Simulation summary

- AlN (space group No. 186), ordered alloy formed by replacing 1 out of every 2 Al atoms with Y, B4 (wurtzite) lattice, electrically neutral P3m1 cell of AlYN2, layered ordering with all-Y (0001) planes, [-12-10] shear deformation on (10-10), all other stresses held at zero: DFT-r2SCAN separation of the aluminum–nitrogen neighbours most extended by the load when sheared to 0% strain 2.061 angstrom, separation of the aluminum–nitrogen neighbours most extended by the load when sheared to 1.4% strain 2.074 angstrom, separation of the aluminum–nitrogen neighbours most extended by the load when sheared to 3.5% strain 2.097 angstrom, separation of the aluminum–nitrogen neighbours most extended by the load when sheared to 7% strain 2.136 angstrom, separation of the aluminum–nitrogen neighbours most extended by the load when sheared to 10.5% strain 2.175 angstrom, separation of the aluminum–nitrogen neighbours most extended by the load when sheared to 12.2% strain 2.194 angstrom